Calculations on InV2O4 (I41/amd) with r2SCAN+U yield a largest local moment of 1.86 μ_B, a magnetization of 0.00 T and an energy of the lowest non-ferromagnetic order relative to the ferromagnetic state of -59 meV per magnetic atom.

Calculations on monoclinic CuNiRu2O6 (C2/m) with r2SCAN+U yield a largest local moment of 1.56 μ_B, a magnetization of 0.30 T, a modulus of the electron spin polarization P(EF) of 100 % and an energy of the lowest non-ferromagnetic order relative to the ferromagnetic state of -13 meV per magnetic atom.

Calculations on monoclinic Ni3Mo2N4 (C2/m) with r2SCAN yield a largest local moment of 1.14 μ_B, a magnetization of 0.00 T, a modulus of the electron spin polarization P(EF) of 0.00 % and an energy of the lowest non-ferromagnetic order relative to the ferromagnetic state of -62 meV per magnetic atom.

With r2SCAN+U, we obtain for tetragonal CuFe2O4 (I41/amd) a largest local moment of 3.99 μ_B, a magnetization of 1.41 T and an energy of the lowest non-ferromagnetic order relative to the ferromagnetic state of -57 meV per magnetic atom. Measurements on CuFe2O4 (phase not stated) find a saturation magnetisation of 0.17 T (298 K).

With r2SCAN+U, we obtain for triclinic CuVF4 (P1) a largest local moment of 1.54 μ_B, a magnetization of 0.24 T, a modulus of the electron spin polarization P(EF) of 84 % and an energy of the lowest non-ferromagnetic order relative to the ferromagnetic state of -8 meV per magnetic atom.

Calculations on tetragonal NaCoTaO4 (P4122) with r2SCAN+U yield a largest local moment of 2.54 μ_B, a magnetization of 0.00 T and an energy of the lowest non-ferromagnetic order relative to the ferromagnetic state of -3 meV per magnetic atom.

Calculations on tetragonal LaFeGa5Ge (P4mm) with r2SCAN yield a largest local moment of 2.24 μ_B, a magnetization of 0.00 T, a modulus of the electron spin polarization P(EF) of 0.00 % and an energy of the lowest non-ferromagnetic order relative to the ferromagnetic state of -15 meV per magnetic atom.

Calculations on YW4B (Cm) with r2SCAN (remark: the magnetic order is undecided) yield a largest local moment of 0.20 μ_B, a magnetization of 0.00 T, a modulus of the electron spin polarization P(EF) of 0.00 % and an energy of the lowest non-ferromagnetic order relative to the ferromagnetic state of -2 meV per magnetic atom.

Calculations on monoclinic CoMnSe3 (C2/m) with r2SCAN+rVV10 yield a largest local moment of 3.81 μ_B, a magnetization of 0.50 T, a modulus of the electron spin polarization P(EF) of 89 % and an energy of the lowest non-ferromagnetic order relative to the ferromagnetic state of 24 meV per magnetic atom.

Calculations on LaRu3V2O14 (C2) with r2SCAN+U (remark: the magnetic order is undecided) yield a largest local moment of 1.24 μ_B, a magnetization of 0.00 T and an energy of the lowest non-ferromagnetic order relative to the ferromagnetic state of -78 meV per magnetic atom.

With r2SCAN+U, we obtain for triclinic CuNi2CrO6 (P-1) (remark: the magnetic order is undecided) a largest local moment of 1.67 μ_B, a magnetization of 0.17 T and an energy of the lowest non-ferromagnetic order relative to the ferromagnetic state of -52 meV per magnetic atom.

With r2SCAN+rVV10, we obtain for MnP-type RuP a largest local moment of 0.25 μ_B, a magnetization of 0.00 T, a modulus of the electron spin polarization P(EF) of 0.00 % and an energy of the lowest non-ferromagnetic order relative to the ferromagnetic state of -8 meV per magnetic atom.